Computed values

Calculations on ordered Sn0.5Ge0.5 (No. 12) with GGA-PBEsol yield a shortest Sn–neighbor distance in the first coordination shell of 2.843 angstrom and a largest Sn–ligand distance in the first coordination shell of 3.317 angstrom.
With LDA, we obtain for a sheet of ZrSnTe4 a DOS near EF (about ±0.2 eV) of 0.349 states/eV per atom and an in-plane ⟨Y2D⟩ of 28.85 N/m.
With RPBE, we obtain for HfTe2 (P-3m1) a DOS near EF (about ±0.2 eV) of 0.284 states/eV per atom and a mean Fermi velocity ⟨vF⟩ of 5.164 10⁵ m/s.
Calculations on CsKNiF6 (F-43m) with GGA-PBEsol yield a calculated min. direct gap of 1.828 eV.
Calculations on ordered W0.75Mo0.25Te2 (No. 25) (+3% equibiaxial strain in (010), other strain components zero) with rev-vdW-DF2 yield a directional harmonic mean hole mass ⟨1/mh*⟩⁻¹ of 1.174 m₀, an energy relative to the unstrained structure of 21.03 meV per atom and a mean in-plane stress σ∥ (positive = tensile) of 4.215 GPa.
With GGA-PBE, we obtain for ordered W0.5Mo0.5N (No. 25) (-0.5% uniaxial strain parallel to [001]) a volume per atom of 10 A^3/atom.
Calculations on Sr2ZrSnO6 (Pmm2) with GGA-PBEsol yield a calculated density of 5.809 g cm⁻³, an average nearest-neighbor distance of 2.176 angstrom, a cell parameter a of 4.100 angstrom, a b of 8.149 angstrom, a c of 4.117 angstrom and a mean bond length between the Sn site and its 5 nearest neighbours of 2.036 angstrom.
Calculations on half-Heusler YPdBi (+2% uniaxial strain parallel to [110]) with GGA-PBE yield an energy relative to the unstrained structure of 2.779 meV per atom and a tension-positive uniaxial stress of 1.952 GPa.
Calculations on Co4GeSi3 (P21) with r²SCAN yield a DOS near EF (about ±0.4 eV) of 0.540 states/eV per atom.
Calculations on TaMo3CN (Cm) (+2.25% biaxial strain in the (001) plane) with GGA-PBEsol yield a volume per atom of 13 A^3/atom.
With HSE06@PBE, we obtain for BeZnS2 (No. 156) a calculated min. direct gap of 4.485 eV.
Calculations on a 2D sheet of ordered In0.5Ga0.5S0.5Se0.5 (in-plane strain: -1%, biaxial) with MS2 (remark: doubtful) yield an E_vac − E_VBM of 5.8 eV.
With GGA-PBE, we obtain for MnSi (No. 198) (in the MnGe lattice) an average nearest-neighbor distance of 2.401 angstrom and a mean bond length between the Si site and its 13 nearest neighbours of 2.735 angstrom.
Calculations on orthorhombic SiSe2 (+1.5% equibiaxial strain in (001), other strain components zero) with PBEsol+D3 (remark: doubtful: it relaxed to a cell whose proportions differ from the given one's by over 8%) yield a frequency of the lowest Γ-point optical mode (negative values denote imaginary frequencies) of 56.72 1/cm.
Calculations on LiAgH2 (No. 31) with GGA-PBEsol yield a volume per atom of 10 A^3/atom.
With EAM (force field), we obtain for NiCu7 (No. 12) ((001)-plane biaxial strain: -1.2%) a volume per atom of 12 A^3/atom.